Computed values

AsP3 in P-1 by rVV10 -> volume 21.6 Å³ per atom